Computed values

DFT (r2SCAN) predicts that trigonal Cu3Al7O12 (P-31m, no. 162) has a CB to CB+1 separation ΔE at the CBM k-point of 3.04 eV, a smallest separation ΔE_min to the next band for near-edge hole states of 0.13 eV, an effective hole mass mh* along the direction of smallest mass of 3.89 m_0, an absolute VBM offset between spin channels of 0.00 eV and a splitting between the top two valence bands at the VBM of 0.13 eV.
DFT (r2SCAN) predicts that tetragonal AlSbSiO6 (P4_2nm, no. 102) has a CB to CB+1 separation ΔE at the CBM k-point of 1.11 eV, a smallest separation ΔE_min to the next band for near-edge hole states of 0.50 eV, an effective hole mass mh* along the direction of smallest mass of 1.24 m_0, a mh* along the heaviest direction of 1.82 m_0, an absolute VBM offset between spin channels of 0.00 eV and a splitting between the top two valence bands at the VBM of 0.83 eV.
r²SCAN+rVV10 gives GaAl3Ge4As4O24 (Cmm2) a CB to CB+1 separation ΔE at the CBM k-point of 1.10 eV, a smallest separation ΔE_min to the next band for near-edge hole states of 0.05 eV, an effective hole mass mh* along the direction of smallest mass of 1.26 m_0, a mh* along the heaviest direction of 3.04 m_0, an absolute VBM offset between spin channels of 0.00 eV and a splitting between the top two valence bands at the VBM of 0.28 eV.
r²SCAN+rVV10 gives monoclinic K2Na2Bi2Si2O7(CO3)2 (C2, no. 5) a CB to CB+1 separation ΔE at the CBM k-point of 0.43 eV, a smallest separation ΔE_min to the next band for near-edge hole states of 0.08 eV, an effective hole mass mh* along the direction of smallest mass of 1.60 m_0, an absolute VBM offset between spin channels of 0.00 eV and a splitting between the top two valence bands at the VBM of 0.08 eV.
DFT (r2SCAN) gives tetragonal magnesium acetylide (MgC2) (P4_2/mnm, no. 136) a CB to CB+1 separation ΔE at the CBM k-point of 2.84 eV, a smallest separation ΔE_min to the next band for near-edge hole states of 0.00 eV, an effective hole mass mh* along the direction of smallest mass of 1.16 m_0, a mh* along the heaviest direction of 1.79 m_0, an absolute VBM offset between spin channels of 0.00 eV and a splitting between the top two valence bands at the VBM of 0.00 eV.
DFT (r2SCAN) gives MgZn2Be3S6 (Pna21) a CB to CB+1 separation ΔE at the CBM k-point of 0.28 eV, a smallest separation ΔE_min to the next band for near-edge hole states of 0.00 eV, an effective hole mass mh* along the direction of smallest mass of 0.87 m_0, a mh* along the heaviest direction of 1.63 m_0, an absolute VBM offset between spin channels of 0.00 eV and a splitting between the top two valence bands at the VBM of 0.03 eV.
r²SCAN+rVV10 gives Cs2Rb3Na2Ag8V5O20 (C2) a CB to CB+1 separation ΔE at the CBM k-point of 0.23 eV, a smallest separation ΔE_min to the next band for near-edge hole states of 0.03 eV, an effective hole mass mh* along the direction of smallest mass of 1.18 m_0, a mh* along the heaviest direction of 3.31 m_0, an absolute VBM offset between spin channels of 0.00 eV and a splitting between the top two valence bands at the VBM of 0.23 eV.
r²SCAN+rVV10 gives orthorhombic Li2HgCl4 (Cmmm, no. 65) a CB to CB+1 separation ΔE at the CBM k-point of 3.57 eV, a smallest separation ΔE_min to the next band for near-edge hole states of 0.01 eV, an effective hole mass mh* along the direction of smallest mass of 0.79 m_0, a mh* along the heaviest direction of 4.52 m_0, an absolute VBM offset between spin channels of 0.00 eV and a splitting between the top two valence bands at the VBM of 0.04 eV.
r²SCAN+rVV10 gives orthorhombic Ga3Al2O6(AsO4) (Pmn2_1, no. 31) a CB to CB+1 separation ΔE at the CBM k-point of 1.87 eV, a smallest separation ΔE_min to the next band for near-edge hole states of 0.00 eV, an effective hole mass mh* along the direction of smallest mass of 3.97 m_0, a mh* along the heaviest direction of 17.26 m_0, an absolute VBM offset between spin channels of 0.00 eV and a splitting between the top two valence bands at the VBM of 0.14 eV.
r²SCAN+rVV10 predicts that trigonal Li3SbAs2O9 (P-3, no. 147) has a CB to CB+1 separation ΔE at the CBM k-point of 0.74 eV, a smallest separation ΔE_min to the next band for near-edge hole states of 0.00 eV, an effective hole mass mh* along the direction of smallest mass of 6.28 m_0, a mh* along the heaviest direction of 10.78 m_0, an absolute VBM offset between spin channels of 0.00 eV and a splitting between the top two valence bands at the VBM of 0.09 eV.
DFT (r2SCAN) predicts that monoclinic LiZn2AlS4 (Pc, no. 7) has a CB to CB+1 separation ΔE at the CBM k-point of 0.67 eV, a smallest separation ΔE_min to the next band for near-edge hole states of 0.01 eV, an effective hole mass mh* along the direction of smallest mass of 0.67 m_0, a mh* along the heaviest direction of 2.37 m_0, an absolute VBM offset between spin channels of 0.00 eV and a splitting between the top two valence bands at the VBM of 0.09 eV.
DFT (r2SCAN) gives orthorhombic beryllium silicon nitride (BeSiN2) (Pna2_1, no. 33) a CB to CB+1 separation ΔE at the CBM k-point of 0.46 eV, a smallest separation ΔE_min to the next band for near-edge hole states of 0.01 eV, an effective hole mass mh* along the direction of smallest mass of 0.90 m_0, a mh* along the heaviest direction of 3.07 m_0, an absolute VBM offset between spin channels of 0.00 eV and a splitting between the top two valence bands at the VBM of 0.09 eV.
r²SCAN+rVV10 gives triclinic Sn3(SO4)2(SeO4)4 (P-1, no. 2) a CB to CB+1 separation ΔE at the CBM k-point of 1.63 eV, a smallest separation ΔE_min to the next band for near-edge hole states of 0.01 eV, an effective hole mass mh* along the direction of smallest mass of 6.72 m_0, a mh* along the heaviest direction of 26.55 m_0, an absolute VBM offset between spin channels of 0.00 eV and a splitting between the top two valence bands at the VBM of 0.13 eV.
r²SCAN+rVV10 gives CaSnO3 (Pnma) a CB to CB+1 separation ΔE at the CBM k-point of 2.67 eV, a smallest separation ΔE_min to the next band for near-edge hole states of 0.00 eV, an effective hole mass mh* along the direction of smallest mass of 2.97 m_0, a mh* along the heaviest direction of 5.18 m_0, an absolute VBM offset between spin channels of 0.00 eV and a splitting between the top two valence bands at the VBM of 0.00 eV.
r²SCAN+rVV10 predicts that monoclinic bismuth scandate (BiScO3) (C2/c, no. 15) has a CB to CB+1 separation ΔE at the CBM k-point of 0.76 eV, a smallest separation ΔE_min to the next band for near-edge hole states of 0.02 eV, an effective hole mass mh* along the direction of smallest mass of 2.54 m_0, a mh* along the heaviest direction of 4.68 m_0, an absolute VBM offset between spin channels of 0.00 eV and a splitting between the top two valence bands at the VBM of 0.14 eV.
r²SCAN+rVV10 gives rhombohedral HgSn(BO3)2 (R-3, no. 148) a CB to CB+1 separation ΔE at the CBM k-point of 3.49 eV, a smallest separation ΔE_min to the next band for near-edge hole states of 0.27 eV, an effective hole mass mh* along the direction of smallest mass of 1.51 m_0, a mh* along the heaviest direction of 4.30 m_0, an absolute VBM offset between spin channels of 0.00 eV and a splitting between the top two valence bands at the VBM of 0.66 eV.
DFT (r2SCAN) predicts that monoclinic MgZn2BeS4 (Pc, no. 7) has a CB to CB+1 separation ΔE at the CBM k-point of 0.62 eV, a smallest separation ΔE_min to the next band for near-edge hole states of 0.00 eV, an effective hole mass mh* along the direction of smallest mass of 0.72 m_0, a mh* along the heaviest direction of 1.86 m_0, an absolute VBM offset between spin channels of 0.00 eV and a splitting between the top two valence bands at the VBM of 0.06 eV.
DFT (r2SCAN) gives LiCuAl2S4 (Pc) a CB to CB+1 separation ΔE at the CBM k-point of 0.69 eV, a smallest separation ΔE_min to the next band for near-edge hole states of 0.00 eV, an effective hole mass mh* along the direction of smallest mass of 3.15 m_0, a mh* along the heaviest direction of 12.14 m_0, an absolute VBM offset between spin channels of 0.00 eV and a splitting between the top two valence bands at the VBM of 0.17 eV.
DFT (r2SCAN) gives orthorhombic Mg2ZnS3 (Cmc2_1, no. 36) a CB to CB+1 separation ΔE at the CBM k-point of 1.05 eV, a smallest separation ΔE_min to the next band for near-edge hole states of 0.00 eV, an effective hole mass mh* along the direction of smallest mass of 0.81 m_0, a mh* along the heaviest direction of 2.39 m_0, an absolute VBM offset between spin channels of 0.00 eV and a splitting between the top two valence bands at the VBM of 0.05 eV.
DFT (r2SCAN) predicts that monoclinic CuMgBeAlS4 (P2_1, no. 4) has a CB to CB+1 separation ΔE at the CBM k-point of 0.39 eV, a smallest separation ΔE_min to the next band for near-edge hole states of 0.04 eV, an effective hole mass mh* along the direction of smallest mass of 0.75 m_0, a mh* along the heaviest direction of 4.11 m_0, an absolute VBM offset between spin channels of 0.00 eV and a splitting between the top two valence bands at the VBM of 0.07 eV.
r²SCAN+rVV10 predicts that LiLu2AgO4 (P-3m1) has a CB to CB+1 separation ΔE at the CBM k-point of 1.99 eV, a smallest separation ΔE_min to the next band for near-edge hole states of 0.54 eV, an effective hole mass mh* along the direction of smallest mass of 1.79 m_0, a mh* along the heaviest direction of 10.14 m_0, an absolute VBM offset between spin channels of 0.00 eV and a splitting between the top two valence bands at the VBM of 0.72 eV.
DFT (r2SCAN) gives tetragonal calcium metasilicate (CaSiO3) (I4/mcm, no. 140) a CB to CB+1 separation ΔE at the CBM k-point of 0.77 eV, a smallest separation ΔE_min to the next band for near-edge hole states of 0.00 eV, an effective hole mass mh* along the direction of smallest mass of 0.77 m_0, a mh* along the heaviest direction of 2.12 m_0, an absolute VBM offset between spin channels of 0.00 eV and a splitting between the top two valence bands at the VBM of 0.00 eV.
DFT (r2SCAN) predicts that orthorhombic Li2ZnGeS4 (Pmn2_1, no. 31) has a CB to CB+1 separation ΔE at the CBM k-point of 0.43 eV, a smallest separation ΔE_min to the next band for near-edge hole states of 0.04 eV, an effective hole mass mh* along the direction of smallest mass of 0.45 m_0, a mh* along the heaviest direction of 5.88 m_0, an absolute VBM offset between spin channels of 0.00 eV and a splitting between the top two valence bands at the VBM of 0.12 eV.
r²SCAN+rVV10 gives orthorhombic GaVI2Br (Cmcm, no. 63) a CB to CB+1 separation ΔE at the CBM k-point of 0.30 eV, a smallest separation ΔE_min to the next band for near-edge hole states of 0.00 eV, an effective hole mass mh* along the direction of smallest mass of 1.34 m_0, a mh* along the heaviest direction of 2.14 m_0, an absolute VBM offset between spin channels of 1.19 eV and a splitting between the top two valence bands at the VBM of 0.16 eV.
r²SCAN+rVV10 gives orthorhombic InBrCl2 (Cccm, no. 66) a CB to CB+1 separation ΔE at the CBM k-point of 0.36 eV, a smallest separation ΔE_min to the next band for near-edge hole states of 0.00 eV, an effective hole mass mh* along the direction of smallest mass of 0.72 m_0, a mh* along the heaviest direction of 7.66 m_0, an absolute VBM offset between spin channels of 0.00 eV and a splitting between the top two valence bands at the VBM of 0.11 eV.
r²SCAN+rVV10 gives Pr4PdO7 (C2/m) a CB to CB+1 separation ΔE at the CBM k-point of 3.82 eV, a smallest separation ΔE_min to the next band for near-edge hole states of 0.13 eV, an effective hole mass mh* along the direction of smallest mass of 0.74 m_0, an absolute VBM offset between spin channels of 0.00 eV and a splitting between the top two valence bands at the VBM of 0.19 eV.